First-principles data

compound & symmetry & system & method & remark & electron band mass [m_0] & experimental value \\
\hline
Mg$_{5}$Zn$_{2}$O$_{7}$ & C2/m & +3% biaxial (100) strain at constant perpendicular cell length & DFT (PBE) & - & 0.27 & - \\
Ga$_{3}$Al$_{3}$AsP$_{5}$ & P1 & - & PBE+D3+SOC & doubtful & 0.47 & - \\
protoenstatite (MgSiO$_{3}$) & - & biaxial ε$_{∥}$ = -1.5%, (010) plane & DFT-LDA & - & 0.44 & - \\
WMoSTe$_{3}$ & P3m1 & ε_[11$\bar{2}$0] = -1%, uniaxial & rev-vdW-DF2 & doubtful & 0.51 & - \\
zinc blende CuBr & - & - & AM05 & - & 0.13 & electron mass = 0.21 m_e (zinc blende) \\
ordered Sc$_{0.75}$Al$_{0.25}$N & C2/m & [100]–[010] shear strain: +6.75% & r2SCAN meta-GGA & doubtful & 0.33 & - \\
ordered Ga$_{0.5}$Al$_{0.5}$P & R3m & - & DFT (PBEsol) & - & 0.31 & - \\
cubic BaTiO3 & Pm-3m & -1.5% biaxial strain in the (110) plane & DFT (PBE) & - & 0.57 & BaTiO3 (P4mm): electron mass = 6.5 m_e (n-type) \\
defect chalcopyrite ZnGa$_{2}$S$_{4}$ & I$\bar{4}$ & - & r2SCAN meta-GGA & - & 0.25 & - \\
NaCl & - & - & DFT-LDA & - & 0.37 & - \\
MgS & P6$_{3}$mc & biaxial ε$_{∥}$ = -1.5%, (11$\bar{2}$0) plane & DFT-LDA & - & 0.24 & - \\
Cd$_{2}$ZnCl$_{6}$ & P$\bar{3}$m1 & - & PBE+D4 & - & 0.37 & - \\
MgCd$_{5}$S$_{3}$Se$_{3}$ & Pm & - & DFT (PBE) & - & 0.11 & - \\
Sn2GeSi3N8 & Pm & +0.75% shear strain between [010] and [100] & DFT (PBE) & - & 0.32 & - \\
ordered Ge$_{0.5}$Si$_{0.5}$C & P$\bar{6}$m2 & ε_[0001] = +0.5%, uniaxial & vdW-DF-cx & - & 0.39 & - \\
SnMgO2 & - & sheet, -2% biaxial strain in its plane & GLLB-SC & - & 0.67 & - \\